Computed values

When η2-CuAl (space group C2/m, No. 12) is calculated with RPBE//rev-vdW-DF2, the harmonic formation enthalpy at 298 K is -0.210 eV per atom.
We ran r2SCAN+rVV10//rev-vdW-DF2 on Sc₇Cl₁₀ (space group C2/m, No. 12) (remark: not checked against measurements; has imaginary modes; open d shells are described poorly without a U; counts from a magnetic state of an element, which rev-vdW-DF2 finds nonmagnetic) and found that its ΔH_f(298 K) from Sc(s) and Cl₂(g, 1 bar), harmonic approximation is -2.032 eV per atom.
We ran RPBE//rev-vdW-DF2 on CoO (space group R3m, No. 160) (remark: not checked against measurements; has imaginary modes; open d shells are described poorly without a U) and found that its ΔH_f(298 K) from Co(s) and O₂(g, 1 bar), harmonic approximation is -0.618 eV per atom.
When Hf₂Al₃ (space group Fdd2, No. 43) is calculated with RPBE//rev-vdW-DF2, the harmonic formation enthalpy at 298 K is -0.417 eV per atom.
We ran rev-vdW-DF2 on ZrBr (space group R-3m, No. 166) (remark: not checked against measurements; its phonons are doubtful) and found that its ΔH_f(298 K) from Zr(s) and Br₂(g, 1 bar), harmonic approximation is -1.181 eV per atom.
When PtI₃ (space group C2/c, No. 15) is calculated with r2SCAN+rVV10//rev-vdW-DF2 (remark: not checked against measurements), the ΔH_f(298 K) from Pt(s) and I2(g, 1 bar), harmonic approximation is -0.471 eV per atom.
We ran r2SCAN+rVV10//rev-vdW-DF2 on Pd2N (space group Pnnm) (remark: not checked against measurements; counts from a falsely ferromagnetic state of an element; has imaginary modes) and found that its ΔH_f(298 K) from Pd(s) and N₂(g, 1 bar), harmonic approximation is 0.573 eV per atom.
We ran optB88-vdW//rev-vdW-DF2 on CaF2-type NiSi₂ and found that its harmonic formation enthalpy at 298 K is -0.245 eV per atom.
We ran rev-vdW-DF2 on RhF₃ (space group R-3c, No. 167) (remark: not checked against measurements) and found that its ΔH_f(298 K) from Rh(s) and F₂(g, 1 bar), harmonic approximation is -1.588 eV per atom.
We ran optB88-vdW//rev-vdW-DF2 on PtI4 (space group Pbca) (remark: not checked against measurements) and found that its ΔH_f(298 K) from Pt(s) and I2(g, 1 bar), harmonic approximation is -0.488 eV per atom.
We ran rev-vdW-DF2 on rock salt HfC (remark: not checked against measurements) and found that its harmonic formation enthalpy at 298 K is -1.042 eV per atom.
When rhombohedral ScF₃ (space group R-3c, No. 167) is calculated with r2SCAN+rVV10//rev-vdW-DF2 (remark: not checked against measurements; has imaginary modes; counts from a magnetic state of an element, which rev-vdW-DF2 finds nonmagnetic), the ΔH_f(298 K) from Sc(s) and F₂(g, 1 bar), harmonic approximation is -4.273 eV per atom.
When Pd₅Al₃ (space group Pbam, No. 55) is calculated with r2SCAN+rVV10//rev-vdW-DF2 (remark: counts from a falsely ferromagnetic state of an element), the harmonic formation enthalpy at 298 K is -0.848 eV per atom.
We ran r2SCAN+rVV10//rev-vdW-DF2 on Zr₂Zn (space group I4/mmm, No. 139) (remark: not checked against measurements; has imaginary modes) and found that its harmonic formation enthalpy at 298 K is -0.209 eV per atom.
We ran rev-vdW-DF2 on MnP-type PtSi and found that its harmonic formation enthalpy at 298 K is -0.637 eV per atom.
When MoP2 (space group Cmc21) is calculated with r2SCAN+rVV10//rev-vdW-DF2 (remark: not checked against measurements), the formation enthalpy at 298 K including harmonic vibrational contributions, with solid Mo and black phosphorus as reference states is -0.578 eV per atom.
We ran rev-vdW-DF2 on RuP (space group Pnma) (remark: not checked against measurements; has imaginary modes) and found that its formation enthalpy at 298 K including harmonic vibrational contributions, with solid Ru and black phosphorus as reference states is -0.549 eV per atom.
We ran rev-vdW-DF2 on orthorhombic WF₆ (remark: not checked against measurements; has imaginary modes) and found that its ΔH_f(298 K) from W(s) and F₂(g, 1 bar), harmonic approximation is -2.750 eV per atom.
When Ir₃Si₅ (space group P2₁/c, No. 14) is calculated with rev-vdW-DF2, the harmonic formation enthalpy at 298 K is -0.579 eV per atom.
When ZrF₄ (space group P2₁/c, No. 14) is calculated with rev-vdW-DF2 (remark: not checked against measurements), the ΔH_f(298 K) from Zr(s) and F₂(g, 1 bar), harmonic approximation is -3.823 eV per atom.
When WAl4 (space group Cm) is calculated with r2SCAN+rVV10//rev-vdW-DF2, the harmonic formation enthalpy at 298 K is -0.140 eV per atom.
We ran r2SCAN+rVV10//rev-vdW-DF2 on AlB2-type TaB₂ (remark: not checked against measurements) and found that its harmonic formation enthalpy at 298 K is -0.705 eV per atom.
When Sc₂C (space group P-3m1, No. 164) is calculated with rev-vdW-DF2 (remark: not checked against measurements), the harmonic formation enthalpy at 298 K is -0.506 eV per atom.
When Rh₃Si₄ (space group Pnma, No. 62) is calculated with RPBE//rev-vdW-DF2, the harmonic formation enthalpy at 298 K is -0.690 eV per atom.
When Rh₂Si (space group Pnma, No. 62) is calculated with RPBE//rev-vdW-DF2, the harmonic formation enthalpy at 298 K is -0.706 eV per atom.
When D019 Ti₃Al is calculated with optB88-vdW//rev-vdW-DF2, the harmonic formation enthalpy at 298 K is -0.283 eV per atom.
When C14 ZrAl₂ (space group P6₃/mmc, No. 194) is calculated with rev-vdW-DF2, the harmonic formation enthalpy at 298 K is -0.537 eV per atom.
We ran RPBE//rev-vdW-DF2 on D022 VAl₃ and found that its harmonic formation enthalpy at 298 K is -0.279 eV per atom.
We ran rev-vdW-DF2 on rutile-type IrO₂ (remark: not checked against measurements) and found that its ΔH_f(298 K) from Ir(s) and O₂(g, 1 bar), harmonic approximation is -0.917 eV per atom.
We ran rev-vdW-DF2 on Hf2Zn (space group I4/mmm) (remark: not checked against measurements) and found that its harmonic formation enthalpy at 298 K is -0.176 eV per atom.
When Pd₅Al (space group Pnma, No. 62) is calculated with rev-vdW-DF2 (remark: counts from a falsely ferromagnetic state of an element), the harmonic formation enthalpy at 298 K is -0.459 eV per atom.
When TiP-type HfP (space group P6₃/mmc, No. 194) is calculated with r2SCAN+rVV10//rev-vdW-DF2 (remark: not checked against measurements), the formation enthalpy at 298 K including harmonic vibrational contributions, with solid Hf and black phosphorus as reference states is -1.456 eV per atom.